CdSnO2 [P4/nmm], on the lattice of ZnSnO2
functional: DFT (r2SCAN)
calculated Eg: 0.67 eV

As1 Cd1 Pd5 [P4/mmm], -2.25% [001] uniaxial strain, lateral dimensions fixed
functional: DFT-PBE
DOS within ~0.2 eV of EF: 0.358 states/eV per atom
strain energy per atom: 5.303 meV atom⁻¹
σ_uniaxial (tensile > 0): -4.698 GPa

As1 Li2 O6 Ta1 [R3]
functional: DFT (LDA)
average volume per atom: 10.0 A^3/atom

rock-salt RbBr [Fm-3m], at 0.5 GPa
functional: AM05
calculated Eg: 4.43 eV
expt.: RbBr (Fm-3m) at ambient pressure: band gap 7.7 eV (single crystal)

Ti1 W3 [P2/m], uniaxially strained by +0.75% along [001]
functional: DFT-PBE
calculated Eg: 0.00 eV

Bi1 S2 Sb3 Te4 [R3m], -2.4% isotropic strain within the (001) plane
functional: PET-OMat-S+D3(BJ) (machine-learned potential)
strain energy per atom: 5.872 meV atom⁻¹
mean in-plane stress σ∥ (positive = tensile): -1.205 GPa

C5 Ta4 V1 [R-3m]
functional: PET-OMAD-S (machine-learned potential)
c44: 215.0 GPa

ordered Hf0.5Zr0.5N [P-6m2]
functional: DFT-PBE
DOS within ~0.2 eV of EF: 0.259 states/eV per atom